Sc3ZrZn4 (space group P4/mmm, tetragonal) was studied in r²SCAN, where its volume equals 18.4 Å³ per atom. La2ZrNi9 (space group R-3m) was studied in r²SCAN, where its states at the Fermi level per eV per atom of its element (La 5d) equals 0.33, its states at the Fermi level per eV per atom of its element (La 4f) equals 0.054, its states at the Fermi level per eV per atom of its element (Zr 4d) equals 0.79 and its states at the Fermi level per eV per atom of its element (Ni 3d) equals 0.69. Ca5YAg6 (space group Cmmm) was studied in r²SCAN, where its wavelength (dip in reflectance) equals 670 nm and its reflectance (dip in reflectance) equals 53 %. Within r²SCAN, EuMgGa3 (space group I-4m2, tetragonal) is found to have an energy of formation of -0.50 eV per atom. AgTe2O6 (space group P-31m, trigonal) was studied in r²SCAN, where its nearest neighbours (Te–O) equals 2.00 Å and its nearest neighbours (Ag–O) equals 2.51 Å. Within r²SCAN, CaFeRh (space group Imma, orthorhombic) is found to have a states at the Fermi level of 0.76 per eV per atom. Within r²SCAN, tetragonal Cu3SnS4 is found to have a field gradient Vzz (Sn) of -0.20 ×10²¹ V/m², a field gradient's asymmetry (Sn) of 0.00, a field gradient Vzz (S) of 10.6 ×10²¹ V/m², a field gradient's asymmetry (S) of 0.02, a quadrupole coupling size (S) of 17.8 MHz and a highest NQR line (S) of 8.88 MHz. Within HSE, K2TaH7 (space group C2/c, monoclinic) is found to have a calculated least direct gap of 3.70 eV, a calculated band gap with spin-orbit coupling of 3.65 eV and a calculated least direct gap with spin-orbit coupling of 3.70 eV. C12H8F12I2N2 (space group P-1, triclinic) was studied in r²SCAN+rVV10, where its electron density of states mass equals 8.7 m_e, its effective density of conduction states at 300 K equals 6.5e+20 per cm³, its distance to the next conduction band equals 0.22 eV, its hole mass equals 36 m_e, its hole density of states mass equals 17 m_e and its effective density of valence states at 300 K equals 1.7e+21 per cm³. Within r²SCAN+rVV10, TmOI (space group P4/nmm, tetragonal) is found to have an elastic constant (C11) of 153 GPa, an elastic constant (C12) of 30.8 GPa, an elastic constant (C13) of 12.6 GPa, an elastic constant (C33) of 34.4 GPa, an elastic constant (C44) of 12.7 GPa and an elastic constant (C66) of 50.1 GPa. Within r²SCAN, In8IrO8 (space group Fm-3m, cubic) is found to have a density of 7.62 g/cm³. Ba3CeU2O9 (space group P3m1) was studied in r²SCAN+U, where its magnetisation equals 0.086 T.